Simulation summary

HSE06 hybrid DFT gives S on O's site in bixbyite In2O3 (Ia-3) (net spin 0 μB at charge +6 and 1 μB at charge +5) (remark: it has rearranged away from the named sites; the same atoms are lower as another defect; a lower electronic state was found; one charge is never the lowest (negative U); an unsure charge correction; one vibration describes it poorly; from an extrapolated curve; such barriers missed their lab check, and real ones can be far lower) a Marcus capture barrier (electron capture at charge +6) of 0.25 eV.

r²SCAN ΔSCF predicts that a vacancy of O next to a vacancy of Zn in wurtzite ZnO (P63mc) (charge 0, atom: O with 3 Zn at 1.88 to 1.89 Å, 2.1 Å from the defect) (remark: such values missed their lab check) has a core-level O 1s binding-energy shift (relative to the perfect crystal) of -1.18 eV, an initial-state part of the O 1s shift (relative to the perfect crystal) of -1.21 eV and a final-state (screening) part of the O 1s shift (relative to the perfect crystal) of 0.03 eV.

PBEsol ΔSCF on r²SCAN+rVV10 geometries gives a surface O atom (bonded to Si, and to Ga of the adsorbate; 0.8 Å below the adsorbate-free surface's top heavy atom) beside reacted GaEt3 (split into C4H10Ga (on O) and C2H5 (on Si)) on dehydrated amorphous SiO₂ with strained, exposed Si sites and 1.4 free OH/nm² (coverage 0.69 per nm²) (remark: its lab check passed, but had no case like this; one small patch, and a learned potential made the glass; the surface is metastable, as it has a lower form; other products may be lower) a core-level O 1s binding energy (from the vacuum level of the adsorbate-free surface, calibrated to one measured line) of 536.53 eV and a core-level O 1s binding-energy shift (relative to the substrate's own line) of -1.65 eV.

HSE06 on r²SCAN+rVV10 geometries gives α-PbO₂-structured TiO₂ with 1 Ti replaced by Ta and 1 O replaced by N in a cell of 8 formula units (lowest arrangement found, stress-free) (remark: the same calculation in r2SCAN+rVV10 missed its lab check; these methods wrongly put other TiO2 phases below rutile; the α-PbO2-type cell's phonons weren't tested) an energy relative to the rutile phase of -5.1 meV per formula unit.

HISS gives a Si dangling bond (backed by three N) with added H near the interface of SiO2 on Si3N4 (model 2) (5.4 Å into the amorphous Si3N4 from interface 1) (remark: one site in one model; the defect moves or rebonds away from this site; a lower structure may be missing; not checked against measurements) a passivation reaction energy (negative if exothermic) exchanging atoms with H2 molecules (Fermi level at mid-gap of amorphous Si3N4) of -0.69 eV.

CCSD(T)//ωB97X-D3(BJ) predicts that the gas-phase dissociative ionization e⁻ + HfCpBr → HfCp + Br⁺ + 2 e⁻ (remark: not checked against measurements; a ground state's spin is unsure; spin-contaminated) has a thermochemical threshold energy at 0 K of 16.32 eV.

scalar-relativistic Hartree-Fock gives a single gas-phase pair of neutral Ca and Cd atoms (lowest electronic state found, relative to the separate atoms) (remark: not checked against measurements) an interaction energy (2 Å apart) of 6.093 eV, an interaction energy (2.2 Å apart) of 3.733 eV, an interaction energy (2.4 Å apart) of 2.363 eV, an interaction energy (2.6 Å apart) of 1.585 eV, an interaction energy (2.8 Å apart) of 1.013 eV and an interaction energy (3 Å apart) of 0.615 eV.

r2SCAN meta-GGA gives an As interstitial in cubic gallium phosphide a Bader charge of the As atom (defect charge +3) of -0.61 e, a Bader charge of the As atom (defect charge 0) of -0.40 e, a Bader charge of the As atom (defect charge -1) of -0.58 e and a Bader charge of the As atom (defect charge -3) of -0.58 e.

HSE06 (partly with r²SCAN force constants) + T-matrix and Boltzmann transport predicts that a Mo-for-Al substitution in wurtzite aluminum nitride (P6₃mc) (charge +3, no free-carrier scattering, 1e20 defects/cm³, averaged over directions) (remark: the same calculation in r2SCAN missed its lab check on dopants that give free carriers; the defect's scattering is probably a little low; from a small supercell, whose images affect the defect strongly) has a reduction of the lattice thermal conductivity at 300 K of 65 % and an added thermal resistivity at 300 K of 5.4 m K/kW.

a collision-limit estimate on CCSD(T)//PBE0-D3(BJ) predicts that the gas-phase reaction TaOCl3 → TaOCl2 + Cl (remark: not checked against measurements) has a log10 of an upper bound on the high-pressure rate constant in s⁻¹ (200 °C) of -33.9, a log10 of an upper bound on the high-pressure rate constant in s⁻¹ (300 °C) of -25.0 and a log10 of an upper bound on the high-pressure rate constant in s⁻¹ (400 °C) of -18.7.

PBE0-D3(BJ)//ωB97X-D3(BJ) predicts that the BHI + H channel of gas-phase BH₂I dissociation (remark: not checked against measurements) has a bond dissociation energy at 0 K of 4.24 eV.

r²SCAN ΔSCF on r²SCAN+rVV10 geometries gives a surface Ru atom (bonded to 6 Al and 4 Ru, and to Mg of the adsorbate; level with the adsorbate-free surface's top heavy atom; one of 2 alike) beside reacted MgCp2 (split into C5H5Mg (on Al and Ru) and C5H5 (on Ru)) on bare RuAl(110) (coverage 1.00 per nm²) (remark: its lab check passed, but had no case like this; other products may be lower) a core-level Ru 3d5/2 binding-energy shift (relative to the substrate's own line) of -0.14 eV, an initial-state part of the Ru 3d5/2 shift (relative to the substrate's own line) of -0.01 eV and a final-state (screening) part of the Ru 3d5/2 shift (relative to the substrate's own line) of -0.13 eV.

scalar-relativistic CCSD(T) predicts that an isolated pair of neutral Cl and Sn atoms (lowest electronic state found, head-on collision, by centre-of-mass energy) (remark: not checked against measurements) has a distance of closest approach (at 1 eV) of 1.803 Å, a distance of closest approach (at 3 eV) of 1.734 Å, a distance of closest approach (at 10 eV) of 1.584 Å, a distance of closest approach (at 30 eV) of 1.371 Å, a distance of closest approach (at 100 eV) of 1.078 Å and a distance of closest approach (at 300 eV) of 0.820 Å.

transition-state theory on optB88-vdW//r²SCAN+rVV10 gives MoCl5 adsorbed on a full inhibitor layer of butylphosphonic acid (bound by BuPO3H2 + H* → PC4H10O3* + H2; 5.1 per nm²), less one molecule per cell, on Si(100)-(2×1), with one H on each dimer atom (1.18 nm² cell) (remark: not checked against measurements; with estimated vibrations) a Arrhenius activation energy of molecular desorption (400 °C) of 0.74 eV, a log10 of the rate constant of molecular desorption in s⁻¹ (250 °C) of 9.4, a log10 of the rate constant of molecular desorption in s⁻¹ (400 °C) of 11.0 and a log10 of the rate constant of molecular desorption in s⁻¹ (550 °C) of 12.0.

HSEsol gives a vacancy on the La sublattice in rhombohedral perovskite lanthanum aluminate (in its lowest form at each charge) (remark: rough, as the host's stress is far from linear; not checked against measurements) a relaxation volume (charge -1, Fermi level at the valence band top) of 0.0 Å³ and a relaxation volume (charge -1, Fermi level at the conduction band bottom) of 1.8 Å³.

r2SCAN meta-GGA gives CoSi2 (Fm-3m) (fluorite-type structure) a Bader charge of Si (on the site beside 4 Co and 6 Si) of 0.62 e and a Bader charge of Co (on the site beside 8 Si) of -1.23 e.